Calculated properties

| Formula | Space group | System | Theory | Theoretical widest gap in the density of states around E_F [eV] | Theoretical energy gap between occupied and unoccupied states [eV] |
|---|---|---|---|---|---|
| GaAl5P6 | P31m, #157 | oxygen atom occupying a phosphorus lattice site (site 2 of 3), substituted fraction x = 1/18 | TASK | 1.833 | 0.000 |